crystal  space group  case  method  remark  surface energy per unit area [J/m^2]
(110)-oriented HfTa5Mo4 surface  P4/mmm  6.8 Å thick film  r2SCAN  -  2.69
(110)-oriented Y4Ag3Zn surface  P4/mmm  7.5 Å thick film  r2SCAN  -  1.13
(001)-oriented VAl12 surface  Im-3  7.5 Å thick film  LDA  doubtful: it includes the strain energy of another functional's geometry  1.26
(001)-oriented CoPdNi surface  C2/m  10.1 Å thick film  PBEsol  -  2.18
(110)-oriented WPt3Ni surface  C2/c  8.4 Å thick film  SevenNet-0 (machine-learned potential)  -  1.94
AuAg4  I4/mmm  (001) surface, 10.3 Å film  r2SCAN+SOC  doubtful: it includes the strain energy of another functional's geometry  1.01
RhPdAs  P-62m  (10-10) surface, 5.6 Å film  PBEsol  -  1.64
(11-20)-oriented NaCd4As3 surface  R-3m  6.7 Å thick film  r2SCAN  -  0.56
(001)-oriented B-Ta2O5 surface  -  13.4 Å thick film  r2SCAN  -  1.78
(110)-oriented K2OsBr6 surface  C2/m  11.7 Å thick film  PBEsol  -  0.07
(100)-oriented Sr2CoPtO6 surface  I4/m  10.5 Å thick film  HSE06  doubtful: it includes the strain energy of another functional's geometry  0.81
Fe5Si  Cmmm  (010) surface, 11.8 Å film  HSE06  doubtful: it includes the strain energy of another functional's geometry  2.59